First-principles data

[r2SCAN, without spin-orbit coupling, over all directions] Pb2CrO5 in C2/m: CBM effective mass = 2.03 m₀
[r2SCAN+U with independent particles and r2SCAN+U's gap, at 589 nm] NiWO4 in P2/c: birefringence at 589 nm (if below the direct band gap) = 0.167, refractive index at 589 nm (for photon energies below the direct gap) = 2.52
[perturbation theory (r2SCAN)] ZnInPSe in No. 160: ε_∞ used in AMSET = 8.0
[Boltzmann equation in r2SCAN] ordered Mg0.25Zn0.75Te in No. 121: proportion of κ_L due to wave-like phonon tunnelling at 300 K (Boltzmann equation, r2SCAN) = 0.86 %, max-to-min anisotropy ratio of the phonon thermal conductivity at 300 K from r²SCAN BTE calculations = 1.06, 300 K lattice thermal conductivity (LTC) in the lowest-κ direction from r2SCAN Boltzmann transport calculations = 11.96 W/(m·K), average phonon linewidth-to-frequency ratio at 300 K from the Boltzmann transport equation with r2SCAN = 0.99 %, κ_l,avg at T = 300 K (r²SCAN) = 12.45 W/(m·K)
[Meep, on r2SCAN+U with the gap of HSE06] FeVMoO7 in P-1: WGP extinction ratio at 248 nm = 20.2 dB, wire-grid polarizer transmittance at 248 nm = 53 %
[BSE on r2SCAN] silver selenate in No. 70: O K-edge linear dichroism = 0.978 Mb, energy of the first O K-edge peak below the conduction band minimum (BSE) = 0.3 eV
[the spin-polarised Bethe-Salpeter equation (on G0W0's levels from HSE06)] Ca5VO6 in No. 12: lowest d-d exciton energy (BSE) = 1.22 eV
[G0W0 with the Wannier-Mott model (from r2SCAN)] MgZn2S3 in No. 36 (remark: with the binding by the Wannier-Mott model): theoretical G0W0+BSE optical gap = 4.23 eV, lowest direct excitonic transition energy from G₀W₀ and the Bethe–Salpeter equation = 4.23 eV
[Meep, on r2SCAN+rVV10] vanadium ditelluride in No. 187: WGP extinction ratio at 365 nm = 37.4 dB, wire-grid polarizer transmittance at 365 nm = 64 %
[r2SCAN+rVV10] Hg2SnGeAs4 in No. 82: visible light transmission (VLT) at 10 nm film thickness = 36 %, plasmonic figure of merit −ε′/ε″ at 1550 nm = 0.00, reflectance at 1550 nm = 42 %, reflectance contrast between polarisations at 1550 nm = 1 points
[r2SCAN+rVV10] SrPt2As2 in P21/c: magnetic moment = 0.00 μ_B/atom
[r2SCAN+rVV10] Sc3InS6 in R3: magnetic moment = 0.00 μ_B/atom
[r2SCAN+rVV10] Cs2Rb2O in No. 55, (111) facet: work function φ = 1.90 eV
[AMSET (on HSE06's bands)] ordered Bi2Se1.5S1.5 in No. 26: electron mobility in the photodiode = 23.8 cm²/(V s), μ_p in the photodiode = 13.1 cm²/(V s)
[r²SCAN] Mg4FeRh5 in P4/mmm: rigidity modulus = 74 GPa, elastic modulus = 189 GPa
[Boltzmann equation in r2SCAN, with Sb's mass set to 58.9] LiCoSbO4 in No. 74, temperature: 300, mass of: Sb, mass: 58.9: r²SCAN BTE mode-averaged phonon linewidth normalized by frequency at 300 K with mass substitution on one element = 1.33 %, coherence fraction κ_C/(κ_P + κ_C) at 300 K from r2SCAN BTE calculations with one element's mass modified = 3.91 %, four-phonon scattering fraction for heat-carrying modes at 300 K from the Boltzmann transport equation with r2SCAN and an altered atomic mass for one element = 4.1 %, mean free path above which phonons carry half of the heat at 300 K (Boltzmann transport equation, r²SCAN, altered mass for one element) = 45.2 nm
[r²SCAN] Hf3Nb2B6 in No. 65: magnetic moment = 0.00 μ_B/atom
[r²SCAN] Ti6RhGa5 in No. 71: bulk modulus B_0 = 132 GPa
[the Wannier-Mott model (on r2SCAN's masses and permittivity)] Na2Cu2HfS4 in C2/m: Wannier-Mott exciton binding energy = 0.076 eV, exciton radius in the hydrogenic Wannier-Mott model = 13.7 Å
[HSE] La3SbN2 in No. 59: theoretical energy band gap = 0.18 eV
[r²SCAN] Cr4SnSe8 in No. 216: mass per unit volume = 5.23 g/cc, E_compound − E_competing phases = 5 meV/atom, cohesive energy per atom = 3.61 eV per atom, D(E_F) = 0.13 per eV per atom
[a thermal average over PBEsol's bands (fitted to HSE06's)] monoclinic Cu2SiS3 in Cc: electron conductivity mass m*_c = 0.33 m₀
[r²SCAN] H-type lanthanum disilicate in No. 2, (100) facet (remark: perhaps lowered by a distortion): E_surf = 0.84 J m-2
[Boltzmann equation in r2SCAN] Ba4Ta2O9 in No. 150, temperature: 100: isotropic average of the lattice thermal conductivity tensor at 100 K (Boltzmann transport, r2SCAN meta-GGA) = 3.95 W/(m·K), 100 K lattice thermal conductivity (LTC) in the lowest-κ direction from r2SCAN Boltzmann transport calculations = 3.79 W/(m·K), max-to-min anisotropy ratio of the phonon thermal conductivity at 100 K from r²SCAN BTE calculations = 1.13, average phonon linewidth-to-frequency ratio at 100 K from the Boltzmann transport equation with r2SCAN = 0.93 %, proportion of κ_L due to wave-like phonon tunnelling at 100 K (Boltzmann equation, r2SCAN) = 4.89 %